Simulation summary

r2SCAN+rVV10 run on bare copper(111), reaction Ru(EtCp)(dmpd) → C14H19Ru* + H* (by C-H scission; Ru(EtCp)(dmpd) = (2,4-dimethylpentadienyl)(ethylcyclopentadienyl)ruthenium) at a full inhibitor layer of butanethiol (bound by BuSH → C4H9S* + ½ H2; 6.1 per nm²), 1.48 nm² cell (remark: not checked against measurements; a surface atom is drawn up, over an unknown barrier; from a constrained structure, not a true saddle; includes a rearrangement of the surface; the inhibitors move aside, over an unknown barrier) finished: transition-state energy relative to the separated reactants = 4.13 eV, ΔE‡ (from the adsorbed state) = 4.56 eV, change in transition-state energy due to the inhibitor (inhibited − uninhibited, most favorable site on each) = 4.21 eV
transition-state theory on HSE06-D3(BJ)//r2SCAN+rVV10 run on amorphous HfO2 film surface with an areal OH density of 6.7/nm², reaction O-H* + SiH3(nBu) → O-SiH2(nBu)* + H2 (SiH3(nBu) = butylsilane), 1.19 nm² cell, gas at 10 Pa (remark: not checked against measurements; one patch of a glass that a learned potential made) finished: base-10 logarithm of the product desorption rate constant in s⁻¹ at 250 °C = 12.9
optB88-vdW//r2SCAN+rVV10 run on bare tungsten(110), reaction Hf(NEtMe)4 → C12H31HfN4* + H* (by C-H scission; Hf(NEtMe)4 = tetrakis(ethylmethylamido)hafnium) at a full inhibitor layer of butanethiol (bound by BuSH → C4H9S* + ½ H2; 6.1 per nm²), 1.48 nm² cell (remark: not checked against measurements; from a constrained structure, not a true saddle) finished: transition-state energy relative to the separated reactants = 5.88 eV, ΔE‡ (from the adsorbed state) = 6.68 eV, change in transition-state energy due to the inhibitor (inhibited − uninhibited, most favorable site on each) = 8.60 eV
transition-state theory on r2SCAN+rVV10 run on bare TiN(100), GaCl3 adsorbed on a full inhibitor layer of aniline (bound by aniline → C6H6N* + ½ H2; 4.5 per nm²), 1.78 nm² cell, gas at 10 Pa (remark: not checked against measurements; its electronic state is in doubt; with estimated vibrations) finished: log10 of the fractional coverage of physisorbed or chemisorbed intact molecules in equilibrium with the gas at 250 °C, not counting reactions = -4.6
r2SCAN+rVV10 run on bare ruthenium(0001), reaction HfCp(NMe2)3 → C11H22HfN3* + H* (by C-H scission; HfCp(NMe2)3 = (cyclopentadienyl)tris(dimethylamido)hafnium) at a full inhibitor layer of butyl(dimethylamino)dimethylsilane (bound by SiMe2(nBu)(NMe2) → SiC8H20N* + ½ H2; 1.9 per nm²), 1.57 nm² cell (remark: not checked against measurements; the inhibitors move aside, over an unknown barrier) finished: transition-state energy relative to the separated reactants = 0.60 eV, ΔE‡ (from the adsorbed state) = 1.37 eV, change in transition-state energy due to the inhibitor (inhibited − uninhibited, most favorable site on each) = 3.65 eV
r2SCAN+rVV10 run on GaN(0001) with θ(OH) = 0.75 and θ(H2O) = 0.25 per top-layer Ga atom, reaction O-H* + RuO4 → O-RuO3(OH)*, 1.05 nm² cell (remark: not checked against measurements; other bonds change too; the polar slab has an unscreened field; the slab has a lower form) finished: reaction energy to the adsorbed products relative to the separated reactants (annealed surface) = 0.28 eV
rev-vdW-DF2//r2SCAN+rVV10 run on amorphous MoO3 with 4.1 OH per nm² (a model of molybdenum's native oxide), carrying the product of O-H* + MoO2Br2 → O-MoO2Br* + HBr, H2 adsorbed, 1.46 nm² cell (remark: not checked against measurements; one patch of a glass that a learned potential made; the precursor's own reaction is doubtful) finished: molecular E_ads, negative for exothermic adsorption = -0.07 eV
HSE06-D3(BJ)//r2SCAN+rVV10 run on amorphous SiO2 film surface with an areal OH density of 4.1/nm², reaction O-H* + Ru(tmm)(CO)3 → O-Ru(CO)3(tmm·H)* (Ru(tmm)(CO)3 = tricarbonyl(trimethylenemethane)ruthenium) at a full inhibitor layer of phenol (bound by phenol + OH* → C6H5O* + H2O; 4.1 per nm²), less one molecule per cell,, 1.45 nm² cell (remark: not checked against measurements; one patch of a glass that a learned potential made; the slab has a lower form) finished: energy change of reaction from isolated reactants to adsorbed products = 1.43 eV
transition-state theory on optB88-vdW//r2SCAN+rVV10 run on amorphous Al2O3 film surface with an areal OH density of 7.2/nm², reaction O-H* + MoF6 → O-MoF5* + HF at a full inhibitor layer of butylphosphonic acid (bound by BuPO3H2 + OH* → PC4H10O3* + H2O; 5.4 per nm²), 1.11 nm² cell, gas at 10 Pa (remark: not checked against measurements; from a constrained structure, not a true saddle; one patch of a glass that a learned potential made; the final products' energy is unknown; the reference layer relaxed to a lower form; the slab has a lower form; with estimated vibrations) finished: log10 of net reaction events per site per second at 250 °C, disregarding competing reactions = -48.3, log10 of net reaction events per site per second at 400 °C, disregarding competing reactions = -37.7, log10 of net reaction events per site per second at 550 °C, disregarding competing reactions = -31.0
HSE06-D3(BJ)//r2SCAN+rVV10 run on amorphous Si3N4 with 4.3 NH2 and 4.3 NH per nm², reaction [C8H17O3P]H* + Hf(NMe2)4 → [C8H17O3P]Hf(NMe2)3* + HNMe2 (Hf(NMe2)4 = tetrakis(dimethylamido)hafnium) at a full inhibitor layer of octylphosphonic acid (bound by OctPO3H2 + NH2* → PC8H18O3* + NH3; 4.3 per nm²), 1.16 nm² cell (remark: not checked against measurements; from a constrained structure, not a true saddle; its edge-sharing tetrahedra may be unusually reactive; one patch of a glass that a learned potential made; the slab has a lower form) finished: transition-state energy relative to the separated reactants = 3.90 eV, ΔE‡ (from the adsorbed state) = 4.49 eV